{"compound": "magnesium beryllium hydride MgBe2H6", "space_group": "C222, No. 21", "method": "mBJ", "hole mass (harmonic mean over directions) [m_e]": 1.681}
{"compound": "strontium hafnium tin oxide Sr2HfSnO6", "space_group": "Fm-3m, No. 225", "method": "r2SCAN", "remark": "doubtful", "hole mass (harmonic mean over directions) [m_e]": 1.193}
{"compound": "InAlPAs", "space_group": "Pm, No. 6", "system": "[010] axis strained uniaxially by +3%", "method": "PBEsol", "hole mass (harmonic mean over directions) [m_e]": 0.197, "energy relative to the unstrained cell [meV/atom]": 5.902, "uniaxial stress, positive in tension [GPa]": 2.670}
{"compound": "lutetium yttrium nickel antimonide LuY2Ni3Sb3", "space_group": "P3m1, No. 156", "method": "PBE", "remark": "doubtful: the gap is so narrow that the bands may be inverted", "hole mass (harmonic mean over directions) [m_e]": 0.229}
{"compound": "scandium indium nitride Sc5InN6", "space_group": "Cmmm, No. 65", "system": "(100) plane strained biaxially by +2%, remaining dimensions unchanged", "method": "AM05", "hole mass (harmonic mean over directions) [m_e]": 0.336}
{"compound": "intermetallic Cs3Bi", "space_group": "Fm-3m, No. 225", "system": "using the Cs3Sb cell parameters", "method": "LDA", "hole mass (harmonic mean over directions) [m_e]": 0.500}
{"compound": "Ag5PS4Cl2", "space_group": "Amm2", "method": "RPBE", "remark": "doubtful", "hole mass (harmonic mean over directions) [m_e]": 1.387}
{"compound": "cadmium telluride CdTe", "system": "using the HgTe cell parameters", "method": "PBE+D3(BJ)", "hole mass (harmonic mean over directions) [m_e]": 0.139, "observed": "unstrained CdTe (zincblende, F-43m): hole mass 0.66 m_e"}
{"compound": "zinc telluride ZnTe", "system": "biaxially strained by +2.4% in the (001) plane", "method": "PBEsol+D3", "hole mass (harmonic mean over directions) [m_e]": 0.144, "observed": "unstrained ZnTe (zincblende, F-43m): hole mass 0.68 m_e (300 K)"}
{"compound": "BN", "space_group": "Fmm2, No. 42", "method": "r²SCAN+rVV10", "hole mass (harmonic mean over directions) [m_e]": 0.929}
{"compound": "indium gallium aluminum nitride InGaAl2N4", "space_group": "Pm, No. 6", "system": "biaxially strained by +1% in the (001) plane", "method": "WC", "hole mass (harmonic mean over directions) [m_e]": 0.525}
{"compound": "potassium bismuth oxide KBiO2", "space_group": "R-3m, No. 166", "method": "rev-vdW-DF2", "hole mass (harmonic mean over directions) [m_e]": 2.116}
{"compound": "Li2TeO3", "space_group": "Cc, No. 9", "system": "biaxially strained by -1% in the (100) plane", "method": "LDA", "hole mass (harmonic mean over directions) [m_e]": 1.890, "energy relative to the unstrained cell [meV/atom]": 1.160, "mean in-plane stress, positive in tension [GPa]": -1.164}
{"compound": "magnesium zinc cadmium oxide Mg4ZnCdO6", "space_group": "Pm, No. 6", "system": "biaxially strained by +0.5% in the (001) plane", "method": "mBJ", "hole mass (harmonic mean over directions) [m_e]": 1.808}
{"compound": "α-TiNBr", "space_group": "Pmmn, No. 59", "system": "(001) plane strained biaxially by +1.5%, remaining dimensions unchanged", "method": "LDA+U", "remark": "doubtful", "hole mass (harmonic mean over directions) [m_e]": 0.345}
{"compound": "Pb2CrMoO8", "space_group": "I-4m2", "system": "on the lattice of Ca2CrMoO8", "method": "r2SCAN", "remark": "doubtful", "hole mass (harmonic mean over directions) [m_e]": 0.363}